Computed values

LaPtBN [P4/nmm], (100) surface, 5.7 Å thick; r2SCAN; mean distance to the nearest neighbour: 1.867 Å; distance between the film's outermost nuclei: 4.087 Å; shortest distance between two atoms: 1.389 Å
Au$_{2}$Ag$_{7}$InSn$_{2}$ [P3m1], N$_{i}^{×}$ center, supercell size: 48 atoms; r2SCAN; largest shift of a host atom: 0.194 Å
thortveitite-type Sc$_{2}$Ge$_{2}$O$_{7}$ [C2/m], In$_{Ge}$ center, 1 in every 6 substituted; r2SCAN+D3(BJ)-ATM; substitution energy: 3.68 eV
Y$_{2}$ZnIn [Fm$\bar{3}$m], (110) surface, 5.1 Å thick; r2SCAN; surface energy: 1.08 J/m²
Ba$_{3}$AuAg$_{3}$ [C2/m], (001) surface, 15.9 Å thick; r2SCAN+SOC; work function: 2.43 eV
zircon-type LuVO4 [I41/amd], (100) surface, 10.5 Å film; HSE06; electron affinity: 4.04 eV
ordered Mg$_{1.5}$Zn$_{1.5}$La [R3m], V$_{Zn}^{×}$ center (site 1 of 3), supercell size: 32 atoms; TM; density of states within about 0.4 eV of the Fermi level: 0.472 states/eV per atom
Ti2TaFe [P4/mmm], neutral Ti-on-Ta antisite, 32-atom cell, from the pure elements; r2SCAN; defect formation energy: -0.05 eV
RuIrCuAl [P4mm]; r2SCAN; volume: 13.1 Å³ per atom
Na$_{2}$MgZrSe$_{4}$ [P2/m], Mg$_{i}^{×}$ center, supercell size: 32 atoms; mTASK; net spin moment of the cell: 0.001 μB; largest spin moment on one atom: 0.013 μB
delta′-Ti$_{2}$N, Ta$_{Ti}$ center, 1 in every 20 substituted; r2SCAN; substitution energy: 0.81 eV
ordered In$_{0.75}$Ga$_{0.25}$P$_{0.25}$Sb$_{0.75}$ [R3m], Si$_{P}$ center, 1 in every 4 substituted; r2SCAN; substitution energy: 1.19 eV
KInO$_{2}$ [P6$_{3}$/mmc], (11$\bar{2}$0) surface, 8.3 Å thick; r2SCAN+D4; electron affinity: 2.08 eV
YZrCo$_{2}$ [P4/mmm], (110) surface, 9.0 Å thick; PBEsol; calculated band gap: 0.00 eV
La$_{4}$NiPdN$_{4}$ [Cmmm]; r2SCAN; energy of formation: -1.35 eV per atom
ordered PbS$_{0.4}$Se$_{0.2}$Te$_{0.4}$ [C2/m], V$_{Te}^{×}$ center, vs. pure elements, 30 atoms/cell; PBEsol (remark: doubtful); defect formation energy: 1.57 eV